Computed values

| formula | symmetry | system | theory | result |
|---|---|---|---|---|
| Pd₃V | I4/mmm | - | DFT-PBE | magnetic moment per atom 0.2 μB per atom |
| MgLu4Pd2Zn | R-3m | -1.2% biaxial strain in the (0001) plane | MACE-MPA-0 (machine-learned potential) | V/N 22 Å³ per atom |